First-principles data

According to r²SCAN, an O atom (bonded to 2 In and 2 Zn; 3.21 Å from the defect) at an O vacancy (charge 0; the missing O was bonded to 3 In and 1 Zn; nearest metals Zn at 1.6 Å, In at 2.1 Å, In at 2.3 Å, In at 2.8 Å and In at 2.9 Å) in amorphous multicomponent oxide with In, Ga and Zn cations in a mole ratio of 5:1:6 (remark: such values missed their lab check; a learned potential made the glass; the sign means little, as η is near 1) has a ¹⁷O quadrupolar coupling constant C_Q of -2.56 MHz and an asymmetry parameter of the nuclear quadrupole interaction of 0.91.
According to HSE06 on r²SCAN geometries, an O atom (neighbours Ga at 1.82 Å (which has 3 O), Ga at 1.86 Å (5 O), Zn at 2.02 Å (5 O); 2.86 Å from the defect) at interstitial H (charge -1; as H on metal; nearest metals Ga at 1.6 Å, Zn at 1.8 Å, Ga at 2.8 Å, Ga at 2.9 Å and In at 3.1 Å) in amorphous multicomponent oxide with In, Ga and Zn cations in a mole ratio of 1:4:1 (remark: such values missed their lab check; a learned potential made the glass; usually not the lowest form at this charge; includes a lasting rearrangement of the glass; the sign means little, as η is near 1) has a ¹⁷O quadrupolar coupling constant C_Q of 5.32 MHz and an asymmetry parameter of the nuclear quadrupole interaction of 0.90.
According to HSE06 on r²SCAN geometries, an O atom (bonded to 3 In and 1 Zn; 3.55 Å from the defect) at an O vacancy (charge +2; the missing O was bonded to 3 In and 1 Ga; nearest metals Ga at 2.3 Å, In at 2.6 Å, In at 2.6 Å, In at 2.6 Å and Zn at 2.7 Å) in amorphous In-Ga-Zn oxide (In:Ga:Zn = 4:1:1) (remark: such values missed their lab check; a learned potential made the glass) has a ¹⁷O quadrupolar coupling constant C_Q of -2.00 MHz.
At the LAK on r²SCAN geometries level, an O atom (neighbours Zn at 1.87 Å (which has 3 O), Zn at 1.98 Å (4 O), Zn at 2.04 Å (4 O), Zn at 2.07 Å (5 O); 2.93 Å from the defect) at an O vacancy (charge +2; the missing O was bonded to 2 Ga and 1 Zn; nearest metals Ga at 1.4 Å, Zn at 2.2 Å, Ga at 2.5 Å, Zn at 2.7 Å and Zn at 2.8 Å) in amorphous In-Ga-Zn oxide (In:Ga:Zn = 2:1:3) (remark: such values missed their lab check; a learned potential made the glass; includes a lasting rearrangement of the glass) shows a ¹⁷O quadrupolar coupling constant C_Q of 1.11 MHz and an asymmetry parameter of the nuclear quadrupole interaction of 0.35.
According to LAK on r²SCAN geometries, an O atom (bonded to 2 Ga and 1 Zn; 2.78 Å from the defect) at an O vacancy (charge +2; the missing O was bonded to 2 Ga and 1 Zn; nearest metals Zn at 2.1 Å, Ga at 2.4 Å, Ga at 2.6 Å, Ga at 2.9 Å and Ga at 3.2 Å) in amorphous gallium zinc oxide with an atomic Ga:Zn ratio of 5:1 (remark: such values missed their lab check; a learned potential made the glass) has a ¹⁷O quadrupolar coupling constant C_Q of 6.26 MHz.
At the r²SCAN level, an O atom (bonded to 2 In and 2 Ga; to 1 In and 2 Ga without the defect; 2.85 Å from the defect) at an O vacancy with one H 2.6 Å away (charge -1; as H on metal; the missing O was bonded to 2 In and 1 Ga; the metals nearest to the vacant site are In at 1.4 Å, In at 1.9 Å, Ga at 2.2 Å, In at 3.4 Å and In at 3.4 Å) in amorphous indium gallium oxide with an atomic In:Ga ratio of 2:1 (remark: such values missed their lab check; a learned potential made the glass; metals trap two of the electrons, and in HSE06 such forms are almost never as stable as charge +1) shows a ¹⁷O quadrupolar coupling constant C_Q of 2.46 MHz and an asymmetry parameter of the nuclear quadrupole interaction of 0.54.
According to r²SCAN, an O atom (bonded to 4 Zn; 3.68 Å from the defect) at interstitial H (charge +1; as a hydroxyl; nearest metals In at 2.5 Å, Zn at 2.5 Å, Zn at 2.6 Å, Zn at 2.8 Å and Zn at 2.8 Å) in amorphous indium zinc oxide with an atomic In:Zn ratio of 1:5 (remark: such values missed their lab check; a learned potential made the glass; includes a lasting rearrangement of the glass) has a ¹⁷O quadrupolar coupling constant C_Q of 3.37 MHz and an asymmetry parameter of the nuclear quadrupole interaction of 0.54.
At the LAK on r²SCAN geometries level, an O atom (bonded to 4 In; 2.75 Å from the defect) at an O vacancy holding one H (charge -1; as H on metal; the missing O was bonded to 4 In; nearest metals In at 1.7 Å, In at 2.4 Å, In at 2.5 Å, In at 2.5 Å and Zn at 2.8 Å) in amorphous indium zinc oxide with an atomic In:Zn ratio of 2:1 (remark: such values missed their lab check; a learned potential made the glass; it may ionize in a larger cell; metals trap two of the electrons, and in HSE06 such forms are almost never as stable as charge +1; includes a lasting rearrangement of the glass) shows a ¹⁷O quadrupolar coupling constant C_Q of 2.52 MHz.
At the LAK on r²SCAN geometries level, an O atom (bonded to 3 Ga; to 3 Ga and 1 Zn without the defect; 3.39 Å from the defect) at interstitial H (charge -1; as a hydroxyl; nearest metals In at 2.6 Å, Ga at 2.6 Å, In at 2.7 Å, Ga at 2.8 Å and In at 2.8 Å) in amorphous multicomponent oxide with In, Ga and Zn cations in a mole ratio of 2:3:1 (remark: such values missed their lab check; a learned potential made the glass; metals trap two of the electrons, and in HSE06 such forms are almost never as stable as charge +1; includes a lasting rearrangement of the glass) shows a ¹⁷O quadrupolar coupling constant C_Q of 4.46 MHz.
According to r²SCAN, an O atom (bonded to 1 In and 2 Ga at 1.84 to 2.17 Å) in amorphous In-Ga oxide (In:Ga = 1:2) (defect-free, quenched sample 4) (remark: such values missed their lab check; a learned potential made the glass) has a ¹⁷O quadrupolar coupling constant C_Q of 6.01 MHz and an asymmetry parameter of the nuclear quadrupole interaction of 0.32.
According to r²SCAN, an O atom (bonded to 3 In and 1 Zn; 3.06 Å from the defect) at an O vacancy holding two H (charge +2; as one H on metal and a hydroxyl; the missing O was bonded to 2 In and 2 Zn; nearest metals In at 2.1 Å, Zn at 2.1 Å, Zn at 2.4 Å, In at 2.8 Å and Zn at 3.0 Å) in amorphous indium zinc oxide with an atomic In:Zn ratio of 1:2 (remark: such values missed their lab check; a learned potential made the glass) has a ¹⁷O quadrupolar coupling constant C_Q of -2.15 MHz and an asymmetry parameter of the nuclear quadrupole interaction of 0.60.
At the HSE06 on r²SCAN geometries level, an O atom (bonded to 2 In and 2 Ga; 3.18 Å from the defect) at interstitial H (charge -1; as a hydroxyl; nearest metals Ga at 2.4 Å, In at 2.4 Å, In at 2.5 Å, In at 2.7 Å and In at 3.5 Å) in amorphous In-Ga oxide (In:Ga = 3:1) (remark: such values missed their lab check; a learned potential made the glass; metals trap two of the electrons, and in HSE06 such forms are almost never as stable as charge +1; includes a lasting rearrangement of the glass) shows a ¹⁷O quadrupolar coupling constant C_Q of 2.74 MHz.
According to HSE06 on r²SCAN geometries, an O atom (bonded to 2 Ga and 1 Zn; 3.81 Å from the defect) at an O vacancy holding one H (charge +1; as H on metal; the missing O was bonded to 1 In and 2 Zn; nearest metals Zn at 1.9 Å, Zn at 1.9 Å, In at 2.8 Å, Ga at 3.2 Å and Ga at 3.4 Å) in amorphous multicomponent oxide with In, Ga and Zn cations in a mole ratio of 1:1:2 (remark: such values missed their lab check; a learned potential made the glass) has a ¹⁷O quadrupolar coupling constant C_Q of 5.73 MHz.
At the LAK on r²SCAN geometries level, an O atom (neighbours Ga at 1.85 Å (which has 4 O), Zn at 1.86 Å (3 O), Zn at 1.92 Å (4 O); 3.38 Å from the defect) at an O vacancy holding one H (charge +1; as H on metal; the missing O was bonded to 2 In and 1 Zn; nearest metals In at 2.1 Å, Zn at 2.5 Å, Zn at 2.6 Å, In at 2.7 Å and Zn at 3.2 Å) in amorphous multicomponent oxide with In, Ga and Zn cations in a mole ratio of 2:1:2 (remark: such values missed their lab check; a learned potential made the glass) shows a ¹⁷O quadrupolar coupling constant C_Q of 4.10 MHz and an asymmetry parameter of the nuclear quadrupole interaction of 0.37.
According to HSE06 on r²SCAN geometries, an O atom (bonded to 1 In and 2 Ga; 3.47 Å from the defect) at an O vacancy holding one H (charge -1; as H on metal; the missing O was bonded to 1 In, 2 Ga and 1 Zn; nearest metals Ga at 1.5 Å, Zn at 1.7 Å, In at 2.4 Å, Ga at 2.5 Å and Ga at 2.9 Å) in amorphous InGaZnO4 (remark: such values missed their lab check; a learned potential made the glass; it may ionize in a larger cell; metals trap two of the electrons, and in HSE06 such forms are almost never as stable as charge +1) has a ¹⁷O quadrupolar coupling constant C_Q of 4.57 MHz.
According to r²SCAN, an O atom (bonded to 2 In and 1 Ga at 1.80 to 2.25 Å) in amorphous multicomponent oxide with In, Ga and Zn cations in a mole ratio of 1:2:1 (quenched structure 7, no defects) (remark: such values missed their lab check; a learned potential made the glass) has a ¹⁷O quadrupolar coupling constant C_Q of 6.15 MHz and an asymmetry parameter of the nuclear quadrupole interaction of 0.44.